{"compound": "HfTi₂TaS₂Te₅Se", "space_group": "Pm, no. 6", "method": "mBEEF", "remark": "doubtful: it includes the strain energy of another functional's geometry", "energy of mixing from Hf3TaS2Te5Se and Ti3TaS2Te5Se in the Pm structure [meV/atom]": -15.54}